{"compound": "SbH4Br", "space_group": "P4/nmm", "method": "vdW-DF3-opt2", "c44 [GPa]": 13.76, "Hill-averaged Poisson ratio": 0.281}
{"compound": "ZrTe5 (zirconium pentatelluride)", "space_group": "Cmcm", "system": "Sn substitutional on Zr, substitution level 1/6", "method": "MACE-MPA-0+D3(BJ) (machine-learned potential)", "ΔE_sub [eV]": 3.48}
{"compound": "ScZr4Se8", "space_group": "R-3m", "system": "neutral C interstitial, 26-atom cell", "method": "EV93", "D(E) averaged from about 0.4 eV below to about 0.4 eV above EF [states/eV per atom]": 0.319}
{"compound": "Ba3La4O9", "space_group": "R3", "method": "EV93", "calculated largest gap near EF [eV]": 3.493, "calculated HOMO-LUMO gap [eV]": 3.493}
{"compound": "Co2PtNi3", "space_group": "Amm2", "method": "r²SCAN", "E_f [eV atom⁻¹]": -0.02}
{"compound": "La2GeI2", "space_group": "C2/m", "method": "PBE0", "calculated bandgap energy [eV]": 1.37}
{"compound": "ordered ZnS0.5Te0.5", "space_group": "R3m", "system": "Sb substitutional on S (site 1 of 2), substitution level 1/8", "method": "HSE06", "remark": "doubtful: it includes the strain energy of another functional's geometry", "ΔE_sub [eV]": 2.61}
{"compound": "Sr5Sn3", "space_group": "Fmmm", "system": "Sb substitutional on Sn (8-fold site), substitution level 1/12", "method": "r²SCAN", "lattice constant a [angstrom]": 12.18, "b lattice parameter [angstrom]": 12.18, "c lattice constant [angstrom]": 16.31, "average of the 8 shortest interatomic distances from the doping site [angstrom]": 3.661, "volume change per atom [%]": -0.469}
{"compound": "Sn4SeS4", "space_group": "I4/m", "method": "MS-B86bl", "D(E) averaged from about 0.4 eV below to about 0.4 eV above EF [states/eV per atom]": 0.382}
{"compound": "Sc7Te", "space_group": "Cmcm", "system": "P substituting for Te, 1 in 4", "method": "r²SCAN", "lattice constant a [angstrom]": 3.635, "b lattice parameter [angstrom]": 11.49, "c lattice constant [angstrom]": 18.37, "average of the 11 shortest interatomic distances from the doping site [angstrom]": 3.023, "volume change per atom [%]": -1.631}
{"compound": "TiTa2NbC4 (100)", "space_group": "I-4m2", "system": "film 8.8 angstroms in thickness", "method": "HSE06", "work function [eV]": 3.46}
{"compound": "TiWMo2Co12", "space_group": "P-6m2", "system": "Ta substituting for Mo, 1 in 6", "method": "OFR2", "remark": "doubtful: it includes the strain energy of another functional's geometry", "ΔE_sub [eV]": -0.72}
{"compound": "TiNb2Sb", "space_group": "P42/mmc", "system": "Sn substituting for Sb, 1 in 8", "method": "MACE-MPA-0 (machine-learned potential)", "ΔE_sub [eV]": 0.36}
{"compound": "Pd2ZnIn", "space_group": "P4/mmm", "system": "Hg substitutional on In, substitution level 1/8", "method": "PBEsol", "ΔE_sub [eV]": 0.40}
{"compound": "HfZrMoO6", "space_group": "P1", "method": "r²SCAN", "net magnetic moment μ [μ_B/atom]": 0.22}
{"compound": "Gd2BiO2", "space_group": "I4/mmm", "system": "F substitutional on O, 25% F substitution", "method": "PBEsol", "D(E) averaged from about 0.4 eV below to about 0.4 eV above EF [states/eV per atom]": 0.715, "spin polarization near the Fermi level [%]": -75.81, "net spin magnetic moment per cell [μ_B]": 27.66, "maximum atom-resolved spin moment [μ_B]": 6.789}
{"compound": "Cs2TeI4 (101)", "space_group": "I4/mmm", "system": "film 12.9 angstroms in thickness", "method": "HSE06", "calculated lowest direct bandgap [eV]": 2.615}
{"compound": "Sr3AsP", "space_group": "P3m1", "method": "PBEsol", "mh* (harmonic average over directions) [m0]": 0.313, "ΔH_mix relative to Sr3P2 (P-3m1) and Sr3As2 (P-3m1) [meV per atom]": 3.178}
{"compound": "TiZnGa", "space_group": "P-6m2", "system": "neutral antisite Ga on the Zn sublattice, calculated in a cell of 36 atoms", "method": "PBEsol", "D(E) averaged from about 0.4 eV below to about 0.4 eV above EF [states/eV per atom]": 0.481}
{"compound": "AuAg2In", "space_group": "I4/mmm", "method": "PBEsol", "E_f [eV atom⁻¹]": -0.12}
{"compound": "Sc4Zn3Si", "space_group": "R-3m", "method": "HSE06", "remark": "doubtful: it includes the strain energy of another functional's geometry", "E_f [eV atom⁻¹]": -0.48}
{"compound": "ZrGe2Si3N8", "space_group": "Imm2", "system": "O substitutional on N (next to 1 Ge and 3 Si), substitution level 1/16", "method": "r²SCAN", "lattice constant a [angstrom]": 5.795, "b lattice parameter [angstrom]": 5.890, "c lattice constant [angstrom]": 8.182, "average of the 4 shortest interatomic distances from the doping site [angstrom]": 2.229, "volume change per atom [%]": 2.047}
{"compound": "4Hb-TaSe2", "space_group": "P63/mmc", "system": "N substituting for Se (site 1 of 2), 1 in 24", "method": "r2SCAN+rVV10", "D(E) averaged from about 0.4 eV below to about 0.4 eV above EF [states/eV per atom]": 0.535}
{"compound": "Y2CuGa (110)", "space_group": "P4/mmm", "system": "film 9.7 angstroms in thickness", "method": "PBEsol", "D(E) averaged from about 0.2 eV below to about 0.2 eV above EF [states/eV per atom]": 0.816}
{"compound": "Ag5Cu", "space_group": "P4/mmm", "system": "(110) surface, 4.0 Å film", "method": "PBEsol", "remark": "doubtful", "D(E) averaged from about 0.2 eV below to about 0.2 eV above EF [states/eV per atom]": 0.293}
{"compound": "TiPdIn", "space_group": "P6_3/mmc", "system": "neutral antisite In on the Ti sublattice, calculated in a cell of 36 atoms", "method": "r2SCAN+SOC", "D(E) averaged from about 0.4 eV below to about 0.4 eV above EF [states/eV per atom]": 0.680}
{"compound": "orthorhombic perovskite strontium stannate", "space_group": "Pnma", "system": "P substitutional on O (5-fold site), substitution level 1/24", "method": "HSE06", "ΔE_sub [eV]": 7.16}
{"compound": "ε-InSe", "space_group": "P-6m2", "system": "Na substituting for Se (site 2 of 2), 1 in 16", "method": "r2SCAN+rVV10", "ΔE_sub [eV]": 1.67}
{"compound": "CGe3", "space_group": "Pmmn", "method": "MACE-MPA-0 (machine-learned potential)", "remark": "doubtful: it relaxed to a cell whose proportions differ from the given one's by over 8%", "isotropic shear modulus μ (Hill approximation) [GPa]": 36.15, "Young's modulus E in the Hill approximation [GPa]": 98.64, "largest normal-mode wavenumber at the simulation cell's Brillouin-zone center [cm-1]": 513.1, "Hill-averaged Poisson ratio": 0.364, "empirically predicted hardness HV [GPa]": 5.458, "aggregate compressional wave velocity VP [km s⁻¹]": 5.477}
{"compound": "TaW7", "space_group": "P4/mmm", "system": "Nb substitutional on Ta, substitution level 1/4", "method": "PET-OMAD-S (machine-learned potential)", "ΔE_sub [eV]": 0.12}
{"compound": "BaPd2Cu3", "space_group": "P6/mmm", "system": "neutral Ba interstitial, 36-atom host supercell, chemical potentials taken from the elemental phases", "method": "HSE06", "remark": "doubtful: it includes the strain energy of another functional's geometry", "E_f [eV]": 2.56}
{"compound": "K2NaCdF6", "space_group": "I4/m", "system": "(100) surface, 6.0 Å film", "method": "r2SCAN+SOC", "remark": "doubtful: it includes the strain energy of another functional's geometry", "specific surface energy [J/m^2]": 0.42}